DFT results

optB88-vdW//rev-vdW-DF2 run on adsorbed NH₂ on tetragonal WSi₂(112) (Si termination, 7.2 N/nm² preadsorbed), A = 1.24 nm² (remark: the same calculation in rev-vdW-DF2 missed its lab check on clean surfaces; the surface itself rearranges) finished: energy of formation from NH₃(g) and H₂(g) = -1.22 eV, adsorption energy difference from the bare surface (positive if weaker) = -0.11 eV